formula & symmetry & case & theory & remark & density of states within about 0.2 eV of the Fermi level [states/eV per atom] \\
\hline
tetragonal CaRhN & No. 123 & (110) surface plane, 5.0-Å-thick slab & BLYP & - & 0.375 \\
hexagonal GaAl$_{2}$C & No. 194 & (10$\bar{1}$0) surface plane, 7.9-Å-thick slab & LDA & - & 0.136 \\
L21 Ni$_{2}$CuSb & - & (110) surface plane, 4.2-Å-thick slab & r2SCAN+rVV10 & - & 0.828 \\
tetragonal MgY$_{2}$Cu$_{2}$ & No. 127 & (100) surface plane, 7.6-Å-thick slab & LDA & doubtful & 0.819 \\
monoclinic LaRuSi$_{2}$ & No. 11 & - & rev-vdW-DF2 & - & 0.410 \\
monoclinic TaW$_{2}$S$_{3}$Se$_{3}$ & No. 8 & 2D sheet, 3L & LDA & - & 0.352 \\
hexagonal ZrPdSi & No. 189 & (10$\bar{1}$0) surface plane, 22.8-Å-thick slab & r²SCAN & - & 0.465 \\
YbAl2Ge2 & P-3m1 & (0001) surface, 20.2 Å film & r2SCAN+SOC & doubtful & 2.728 \\